DFT results

rev-vdW-DF2 gives MoF5(a) → MoF4(a) + F(a) on the Si-terminated (110) face of Mo3Si (remark: further bonds break past the saddle) a transition-state Mo–F bond length for the bond being broken of 2.96 angstrom, an abs(ν_imag) at the TS, rigid slab of 60 cm^-1, a transition-state net Bader charge of the adsorbate of -2.37 e and a zero-point vibrational energy correction to the forward reaction barrier of -0.02 eV.

rev-vdW-DF2 gives MoO2F2(ads) → MoO2F(ads) + F(ads) on Mo(110) at a H precoverage of 10.7 nm⁻² (slab area 1.12 × 10⁻¹⁴ cm² per cell) a transition-state Mo–F bond length for the bond being broken of 2.56 angstrom, an abs(ν_imag) at the TS, rigid slab of 52 cm^-1, a transition-state net Bader charge of the adsorbate of -1.98 e and a zero-point vibrational energy correction to the forward reaction barrier of -0.03 eV.

rev-vdW-DF2 predicts that the reaction MoF5* + SiH3* → MoF4* + SiH3F* on Si-terminated hexagonal MoSi2(10-11) (remark: the surface itself rearranges; the barrier may be too low, as DFT didn't follow the whole path) has a transition-state Mo–F bond length for the bond being broken of 2.16 angstrom, a F–Si distance in the transition state, forming bond of 1.84 angstrom, an abs(ν_imag) at the TS, rigid slab of 211 cm^-1, a transition-state net Bader charge of the adsorbate of -1.65 e and a zero-point vibrational energy correction to the forward reaction barrier of 0.03 eV.

rev-vdW-DF2 gives the surface reaction Mo(NH)F6(ads) → Mo(NH)F5(ads) + F(ads) on the Mo/N-terminated (001) plane of β-Mo2N a transition-state Mo–F bond length for the bond being broken of 2.69 angstrom, an abs(ν_imag) at the TS, rigid slab of 60 cm^-1, a transition-state net Bader charge of the adsorbate of -1.85 e and a zero-point vibrational energy correction to the forward reaction barrier of -0.01 eV.